Calculations on the band of the antisymmetric deformation of CH3 bonded to N (the lower in wavenumber of 2 such; 2 modes per cell) at the reacting site before the step SiMe3* → SiMe2* + Me* (earlier: SiMe3(NMe2) dissociates at its bond to NMe2) on pristine Ir(111) (cell area 1.0 nm²) with r2SCAN+rVV10 (remark: such values missed their lab check in r2SCAN+rVV10) yield a lowest harmonic frequency in the band of 1382 cm-1 and a max. harmonic freq. in the band of 1406 cm-1.
With r2SCAN+rVV10, we obtain for the band of the Si-O stretch of OH bonded to Si (2 modes per cell) at the reacting site before the step O-Ru(C5H5)* + H2O + H2O → O-Ru(OH)* + CpH + H2O (earlier: RuCp2 binds at O-H and loses Cp as CpH) on α-cristobalite SiO$_2$(101) slab bearing 4.9 single silanols (≡Si-OH) per square nanometer of surface (cell area 1.6 nm²) (remark: such values missed their lab check in r2SCAN+rVV10) a lowest harmonic frequency in the band of 910 cm-1 and a max. harmonic freq. in the band of 927 cm-1.
Calculations on the band of the bend of CH bonded to two C and Hf (the 5th highest in wavenumber of 6 such; 2 modes per cell) at the reacting site after the step HfCp(NMe2)3 → Hf(C5H5)(NMe2)2* + NMe2* on bare p(2x2) Si(100) slab with buckled Si–Si dimers (cell area 1.2 nm²) with r2SCAN+rVV10 (remark: the product may have lower forms) yield a lowest harmonic frequency in the band of 924 cm-1 and a max. harmonic freq. in the band of 949 cm-1.
With r2SCAN+rVV10, we obtain for the band of the antisymmetric Ta-N stretch of NH bonded to three Ta (the lower in wavenumber of 2 such; 17 modes per cell) on θ-TaN(0001), with a full layer of NH in the places of the next N (cell area 0.9 nm²) (remark: such values missed their lab check in r2SCAN+rVV10; an idealized termination; less sure, as it couples to atoms that were held) a lowest harmonic frequency in the band of 422 cm-1 and a max. harmonic freq. in the band of 466 cm-1.
Calculations on the band of the scissor of NH2 bonded to Si (mixed with the scissor of NH2 bonded to Hf; 3 modes per cell) at the reacting site before the step N-H* + N-Hf(NH2)3* → (N)2Hf(NH2)2* + NH3 (earlier: HfCl4 binds at N-H and loses Cl as HCl, then NH3 replaces the grafted group's Cl with NH2, releasing HCl (three times)) on β-Si$_3$N$_4$(0001) surface terminated with 6.0 NH$_2$ and 6.0 NH per nm² (cell area 1.5 nm²) with r2SCAN+rVV10 (remark: such values missed their lab check in r2SCAN+rVV10) yield a lowest harmonic frequency in the band of 1555 cm-1 and a max. harmonic freq. in the band of 1586 cm-1.
With r2SCAN+rVV10, we obtain for the band of the Al-O stretch of OH bonded to Al (mixed with the motion of the slab's own bonds; 2 modes per cell) at the reacting site after the step O-H* + SiMe3(NMe2) → O-SiMe3* + HNMe2 on AlN(10-10) with 1 ML OH atop surface Al and 1 ML H atop surface N (one per site) (cell area 0.9 nm²) (remark: the product may have lower forms) a lowest harmonic frequency in the band of 781 cm-1 and a max. harmonic freq. in the band of 795 cm-1.
Calculations on the band of the O-H stretch of weakly hydrogen-bonded OH bonded to Si (2 modes per cell) at the reacting site after the step O-H* + SiMe3(NMe2) → O-SiMe3* + HNMe2 on Si$_{0.5}$Ge$_{0.5}$(100) in which the dimer Si carries OH and the dimer Ge carries H, alternating sides along the row (cell area 1.2 nm²) with r2SCAN+rVV10 (remark: one random arrangement of the alloy; the product may have lower forms) yield a lowest harmonic frequency in the band of 3753 cm-1 and a max. harmonic freq. in the band of 3768 cm-1.
Calculations on the band of the bend of GeH bonded to three Ge (4 modes per cell) beside the reacting site before the step B2H6(g) → BH3* + BH3(g) (at two bonded surface atoms (bare Ge and bare Ge)) on otherwise H-covered Ge(110) (1.4 nm² cell) with r2SCAN+rVV10 yield a lowest harmonic frequency in the band of 540 cm-1 and a max. harmonic freq. in the band of 588 cm-1.